At the PBEsol level, Zr-site La in the TiN(111)/o-phase Hf$_{0.5}$Zr$_{0.5}$O$_2$/TiN(111) capacitor enriched in O by 5.6 atoms/nm² (2.9 Å off the electrode's outermost plane at interface 2, site: 6 O, 6.3×10¹³ per cm²) (remark: one site in one model; not checked against measurements) shows a defect formation energy (DFE) at the electrode's E$_F$, w.r.t. La(dhcp) and Zr(hcp) of -0.58 eV. According to r²SCAN+rVV10, a free-standing Hf$_{0.5}$Zr$_{0.5}$O$_2$ slab (parent phase: polar orthorhombic Pca21, orientation: (001), cation layers: 6) (polar axis c, Hf and Zr in alternate planes, with 2 × (O replaced by NH) on each face per 26 Å² cell, faces named by its polarization as cut) (remark: not checked against measurements; the film left that phase as it relaxed, and what it became depends on the search; sensitive to the arrangement of H; the k-mesh can miss a band edge) has a surface ionization energy at the positive end of the polarization of 5.46 eV, an ionisation potential at the negatively polarised face of 5.46 eV, an electron affinity (positive polarization face) of 1.84 eV, an electron affinity of the negative polar surface of 1.84 eV and a calculated bandgap (counting any surface states) of 3.6 eV. According to r²SCAN with a full core hole, an O atom (of a hydroxyl; neighbours In at 2.20 Å (which has 5 O), In at 2.21 Å (6 O), In at 2.38 Å (6 O); H at 1.009 Å; 1.01 Å from the defect) at interstitial H (charge +1; as a hydroxyl; nearest metals In at 2.6 Å, In at 2.6 Å, In at 2.8 Å, In at 2.9 Å and In at 3.1 Å) in amorphous 3:1:1 indium-gallium-zinc oxide (broadening width 1 eV, energies corrected to reproduce the experimental peak in ZnO) (remark: not checked against measurements; a learned potential made the glass) has a peak absorption cross section at the oxygen K edge (1st peak out of 2) of 0.88 Mb and an O K-edge XAS peak cross-section (peak 2 of 2) of 1.66 Mb. According to HSE06, the silicon–vacancy complex (SiAl–VAl) in alpha-alumina (charge 0, spin 1, about C1 symmetry, nucleus: Al with 6 O at 1.82 to 2.00 Å, 1.94 Å from the atom with the most spin) (remark: the isotropic part lacks core polarization) has an a$_{iso}$(²⁷Al) of -11.9 MHz and a ²⁷Al anisotropic hyperfine constant b (A∥ = a + 2b) of 0.62 MHz. According to PBEsol + defect scattering theory, Hf on Al's site in HfAl (space group Cmcm) (remark: not checked against measurements) has a Δρ$_0$,avg/c in the dilute limit of 34.5 μΩ cm per at.%. At the r2SCAN level, a Si dangling bond (backed by two Si and one O) near the interface of HfO2 on Si(001) (0.6 Å into the Si from interface 2, the lower (001) face of Si against HfO2, total charge 0, reaction: Si-H → H in one of that atom's back bonds) (remark: one path at one site in one model; only H's modes are counted; the same calculation in HSE06 missed its lab check) shows a ZPE correction to E$_a$,fwd with ordinary hydrogen (protium) of -0.061 eV, a change in forward barrier height due to zero-point energy, deuterated of -0.043 eV, a ZPVE correction to the reverse reaction barrier with H of -0.041 eV, a ZPE correction to the reverse activation energy (D) of -0.029 eV, a change in reaction energy due to zero-point energy, for hydrogen of -0.020 eV and a ΔZPE of reaction for D of -0.014 eV. At the HSE06 level, a vacancy on the oxygen sublattice (VO) in monoclinic zirconia (space group P2$_1$/c) (charge +1, spin 1/2, on the O site with 3 Zr at a mean 2.09 Å, about C1 symmetry, nucleus: Zr with 6 O at 2.04 to 2.26 Å, 3.47 Å from the atom with the most spin) shows an atomic spin population (Voronoi partitioning) of 0.203 electrons, an integrated s spin density inside the atomic PAW sphere of 0.014 electrons, an atomic p spin population ρ$_p$ (PAW sphere) of 0.005 electrons, a d contribution to the site's PAW-sphere spin magnetisation of 0.082 electrons and a f-projected spin magnetization within the atom's PAW sphere of 0.001 electrons. At the RPBE on r²SCAN+rVV10 geometries level, a polar Pca2_1 Hf$_{0.5}$Zr$_{0.5}$O$_2$(001) slab between the Ti faces of two TiN(111) electrodes shorted together (abrupt-interface monodomain model, ordered alloy 8 cation planes thick, TiN (rock salt) epitaxially strained to the film, P vs. cubic fluorite, added O coverage of 1/6 per outermost cation at the upper interface, P toward the lower interface) (remark: not checked against measurements; the film became distorted at an interface) shows an out-of-plane internal field E$_{int}$ in the film (positive if parallel to the polarization) of -1.3 MV/cm. At the harmonic transition-state theory on RPBE//rev-vdW-DF2 level, *SiH$_2$N(CH$_3$)$_2$ → *SiHN(CH$_3$)$_2$ + *H on t-MoSi$_2$(112) (tetragonal phase, Si-terminated) (remark: the surface itself rearranges) shows a log₁₀(k_−1/s⁻¹), reverse step, per site with θ = 1 for each reacting adsorbate, T = 300 °C of 6.2. According to r2SCAN, O-deficient site (V_O) with added F close to the a-HfO$_2$/a-InGa$_3$Zn$_2$O$_8$ interface (a-HfO$_2$ side of interface 2, d = 0.1 Å) (remark: one site in one model; shallow levels aren't counted) has a stable defect charge from VBM to CBM of amorphous InGa$_3$Zn$_2$O$_8$ of 1 e. At the HSE06-D3(BJ)//r²SCAN+rVV10 level, the etch step (*Si)SiF3 + HCl(g) → *SiH + SiClF3(g) (HCl breaking the last Si-Si back bond; once the site has reacted with 2 F2) on Si(111) with a single fluorine atom chemisorbed on each first-layer silicon atom (cell area 1.15 nm²) (remark: r2SCAN+rVV10 missed its lab check on barriers; a lower path may exist; an adsorbed atom starts beneath the surface; other bonds change too) shows an energy barrier from the adsorbed reactants to the transition state of 1.75 eV, a transition-state energy minus the sum of the isolated reactant energies of 1.68 eV and an overall barrier height (greatest energy of any state above any preceding one, desorption steps included) of 1.75 eV. At the HSE06 (partly with r²SCAN force constants) + T-matrix and Boltzmann transport level, arsenic incorporated on the nitrogen sublattice (AsN) in β-silicon nitride (space group P6$_3$/m) (N(6h) site, q = +2, off-site As resembling a vacancy-interstitial pair, without phonon-electron scattering, defect concentration 1×10²⁰ cm⁻³, directionally averaged) (remark: the same calculation in r2SCAN missed its lab check on dopants that give free carriers; the defect's scattering is probably a little low; this method makes the pure crystal's conductivity far too high) shows a κ$_L$ (300 K, boundary MFP 20 nm) of 15.4 W/mK, a κ$_L$ (300 K, boundary MFP 100 nm) of 25.5 W/mK and a κ$_L$ (300 K, boundary MFP 1000 nm) of 37.4 W/mK. According to LAK on r²SCAN geometries, an O atom (bonded to 1 In and 2 Ga; 2.71 Å from the defect) at an O vacancy (charge 0; the missing O was bonded to 2 In and 2 Ga; nearest metals Ga at 1.5 Å, In at 1.9 Å, In at 2.3 Å, Ga at 2.5 Å and Ga at 3.4 Å) in amorphous InGaO_x (In/Ga = 1/2) (remark: such values missed their lab check; a learned potential made the glass) has a C_Q(¹⁷O) of 5.48 MHz. At the a collision-limit estimate on ωB97M(2)//PBE0-D3(BJ) level, the gas-phase reaction B(tBu)3 → B(tBu)2 + tBu (remark: not checked against measurements) shows a common logarithm of an upper bound on the high-pressure-limit rate constant in s⁻¹ at 200 °C of -13.0, a common logarithm of an upper bound on the high-pressure-limit rate constant in s⁻¹ at 300 °C of -6.9 and a common logarithm of an upper bound on the high-pressure-limit rate constant in s⁻¹ at 400 °C of -2.6. According to LAK on r²SCAN geometries, an H atom (neighbours In at 1.87 Å (which has 4 O), In at 1.88 Å (5 O); nearest O at 2.47 and 2.68 Å; H at 2.08 Å) at an O vacancy holding two H (charge 0; as two H on metals; the missing O was bonded to 3 In and 1 Ga; nearest metals Ga at 1.9 Å, In at 2.3 Å, In at 2.6 Å, In at 2.6 Å and Ga at 3.3 Å) in amorphous 2:1:2 indium-gallium-zinc oxide (remark: such values missed their lab check, which had only other elements; a learned potential made the glass) has a ²H C_Q of 0.077 MHz and an asymmetry parameter η of the electric field gradient tensor of 0.04. According to ωB97M-V//ωB97X-D3(BJ), the gas-phase dissociative electron attachment e⁻ + CHF2CHF2 → CHF2CF2 + H⁻ (parent molecule: 1,1,2,2-tetrafluoroethane) (remark: not checked against measurements) has a thermodynamic energy threshold E$_{thr}$ at 0 K of 3.62 eV. At the r²SCAN on HSE06 geometries level, ruthenium at an interstitial site (Ru$_\text{i}$) in monoclinic hafnium oxide (charge +1, spin 1/2, about Ci symmetry, nucleus: Hf with 7 O at 2.03 to 2.28 Å, 4.72 Å from the atom with the most spin, mean of 2 alike) shows an atomic spin population (Voronoi partitioning) of 0.007 electrons. At the r²SCAN + Boltzmann transport with a constant relaxation time level, Ba$_3$Sn$_5$ (space group Cmcm) (after r2SCAN structural relaxation, unit cell with b < a < c) (remark: this method missed its lab check on Hall coefficients for a constant mean free path) shows an ordinary low-field Hall coefficient R$_H$ for B ∥ a at 295 K (negative for electrons) of 9.11 ×10⁻¹⁰ m³/C, a 295 K ordinary Hall coeff. (low field, B along b, − for electrons, + for holes) of 11.9 ×10⁻¹⁰ m³/C, an ordinary weak-field Hall coefficient at 295 K with the field along the c axis (negative for electron-like carriers) of -4.58 ×10⁻¹⁰ m³/C and a direction-averaged ordinary low-field Hall coefficient R$_H$ at 295 K (negative for electrons) of 5.47 ×10⁻¹⁰ m³/C. At the ωB97M-V/C-PCM//B3LYP-D4 level, H$_3$PO$_4$-mediated Si–N bond scission in aqueous solution at a SiF-NH vertex of the Si$_4$(NH)$_6$ cage (silicon nitride cluster model, H on the other vertices) (3 additional explicit H₂O, etchant at 1 mol L⁻¹, associative reaction path) (remark: this method missed its lab check; the change with temperature is unreliable; ωB97M-V's Si-N barriers are far below those from measured etch rates) shows a base-10 logarithm of the per-bond Eyring rate in s⁻¹ at 80 °C and an etchant concentration of 1 mol L⁻¹ of 6.1 and a base-10 logarithm of the per-bond Eyring rate in s⁻¹ at 160 °C and an etchant concentration of 1 mol L⁻¹ of 5.6. According to HSE06 on r²SCAN geometries, an O atom (neighbours Ga at 1.82 Å (which has 4 O), In at 2.08 Å (5 O), In at 2.13 Å (5 O); 2.39 Å from the defect) at an O vacancy (charge +2; the missing O was bonded to 4 In; nearest metals In at 2.4 Å, In at 2.5 Å, In at 2.6 Å, In at 3.1 Å and In at 3.2 Å) in amorphous InGaO_x (In/Ga = 3/1) (remark: such values missed their lab check; a learned potential made the glass; includes a lasting rearrangement of the glass) has a C_Q(¹⁷O) of 5.23 MHz and an asymmetry parameter η of the electric field gradient tensor of 0.20. According to transition-state theory on HSE06-D3(BJ)//r²SCAN+rVV10, tricarbonyl(trimethylenemethane)ruthenium adsorbed on a full inhibitor layer of acetic acid (bound by AcOH + OH* → C2H3O2* + H2O; 3.9 per nm²) on OH-terminated amorphous Ta$_2$O$_5$ (4.7 OH nm⁻²) (10 Pa gas pressure, 1.27 nm² cell) (remark: not checked against measurements; one patch of a glass that a learned potential made; the slab has a lower form; with estimated vibrations) has a base-10 logarithm of the equilibrium fractional coverage of the intact adsorbate at 250 °C, without reactions of -5.9. At the LAK on r²SCAN geometries level, an O atom (bonded to 1 In, 1 Ga and 1 Zn at 1.87 to 2.10 Å) in InGaZnO$_4$ (amorphous, quench rate = 3 K/ps) (no defects, quench #8) (remark: such values missed their lab check; a learned potential made the glass) shows a C_Q(¹⁷O) of -4.38 MHz. According to harmonic transition-state theory on optB88-vdW//rev-vdW-DF2, CH3CNC* + O* → CH2CNC* + OH* on Rh(111) (remark: the same calculation in rev-vdW-DF2 missed its lab check on barriers) has a log10 of the forward rate coefficient in s⁻¹ per surface site at 200 °C, for unit coverages of the reactants of 1.2, a log10 of the forward rate coefficient in s⁻¹ per surface site at 300 °C, for unit coverages of the reactants of 3.1, a log10 of the forward rate coefficient in s⁻¹ per surface site at 400 °C, for unit coverages of the reactants of 4.4 and a log₁₀(k_−1/s⁻¹), reverse step, per site with θ = 1 for each reacting adsorbate, T = 300 °C of 6.8. According to r²SCAN+rVV10, MeOH adsorbed on bare CoSi2(111), ending in a Si-Co-Si trilayer (coverage 0.91 per nm², intact) has a shortest O_ads–Si_surf bond distance of 1.91 Å, a largest Δr(C–O) upon adsorption of 0.042 Å, a largest Δr(O–H) upon adsorption of 0.015 Å and a largest Δr(C–H) upon adsorption of -0.008 Å. At the B2GP-PLYP-D3(BJ)//ωB97X-D3(BJ) level, the gas-phase ion-pair formation e⁻ + ZnMe(O2CH) → Zn(O2CH)⁻ (rearranged) + CH3⁺ + e⁻ (remark: not checked against measurements) shows a thermodynamic energy threshold E$_{thr}$ at 0 K of 10.89 eV. According to r²SCAN on r²SCAN+rVV10 geometries, intact adsorbed SiCl2 on clean RuAl(110) (θ = 1.00 nm⁻²) (remark: at best metastable, as a reacted form is lower) has a work function with the adsorbate present of 5.29 eV. According to HISS, regular Zn-O bonding site near the all-amorphous interface of HfO$_2$ on InGaZn$_4$O$_7$ (1.9 Å into the amorphous InGaZn4O7 from interface 2, total charge 0, reaction: among the atoms of Zn-O + HF, a step that breaks Zn-O, Zn-F, O-Hf, Hf-O and O-H and forms Zn-F, O-Hf, O-H and Hf-O) (remark: one path at one site in one model; a more direct path may be much lower; may include a change elsewhere in the stack; not checked against measurements) has a forward activation energy of 1.35 eV and a barrier height for the reverse reaction of 0.94 eV. At the RPBE ΔSCF on r²SCAN+rVV10 geometries level, an N atom (bonded to 2 H and C) of intact adsorbed aniline on uncovered, distorted (100) face of TaN in its cubic phase (θ = 0.65 nm⁻²) (remark: its lab check passed, but had no case like this; the thin slab distorts; the surface is metastable, as it has a lower form; the slab is probably too thin, so it may be 0.4 eV off) shows a N 1s BE (vs. E$_F$, one-point calibration to experiment) of 400.18 eV and a ΔBE(N 1s) vs. the substrate peak of 1.73 eV. According to r2SCAN, an O atom (bonded to 1 In, 1 Ga and 2 Zn; to 1 In, 1 Ga and 1 Zn without the defect; 2.77 Å from the defect) at interstitial H (charge -1; as a hydroxyl; nearest metals Zn at 2.3 Å, Ga at 2.5 Å, In at 2.7 Å, In at 2.7 Å and In at 2.7 Å) in amorphous 3:2:1 indium-gallium-zinc oxide (remark: not checked against measurements; a learned potential made the glass; it may ionize in a larger cell; metals trap two of the electrons, and in HSE06 such forms are almost never as stable as charge +1; includes a lasting rearrangement of the glass; without the cell's charged background, about 0.2 eV higher per unit of positive charge; with the core hole its sign may differ) has a ΔE$_B$(O 1s, initial state) with respect to the pristine-film O average of 0.41 eV and a defect-induced initial-state shift in the O 1s binding energy of the same atom of 0.18 eV. According to r²SCAN+rVV10//rev-vdW-DF2, the reaction Mo(N(CH3)2)(NH3)* → Mo(HN(CH3)2)(NH2)* on Mo/N-terminated β-Mo2N(001) (remark: this method puts whole depositions too far uphill) has a ΔE$_{rxn}$ (species adsorbed separately) of -0.08 eV. At the HSE06 on r²SCAN geometries level, a Zn atom (bonded to 5 O; 3.44 Å from the defect) at an O vacancy holding one H (charge -1; as H on metal; the missing O was bonded to 3 Ga; nearest metals Ga at 1.8 Å, Ga at 2.4 Å, Ga at 2.5 Å, Ga at 2.6 Å and Zn at 3.0 Å) in amorphous GaZnO_x (Ga/Zn = 2/1) (remark: such values missed their lab check; a learned potential made the glass; metals trap two of the electrons, and in HSE06 such forms are almost never as stable as charge +1) shows a C_Q(⁶⁷Zn) of 27.7 MHz. According to RPBE + dilute-defect thermodynamics with r²SCAN vibrations, interstitial aluminum (Al$_\text{i}$) in Al$_3$Hf (space group I4/mmm) (aluminum split-interstitial pair centered on an aluminum lattice site, approx. ⟨001⟩-oriented, Strukturbericht D0_22) (remark: not checked against measurements) has a log10 of the equilibrium defect concentration per lattice site at 400 °C in the stoichiometric crystal of -7.6, a log10 of the equilibrium defect site fraction (per lattice site) at 400 °C, 0.2 at.% Al excess of -5.0 and a log10 of the equilibrium defect site fraction (per lattice site) at 400 °C, 0.2 at.% Hf excess of -9.0.